Computed values

Crystal, Symmetry, Method, Shear modulus [GPa], Young's modulus [GPa]
NH4In4IBr4, "Cm, No. 8", r2SCAN+rVV10, 6, 15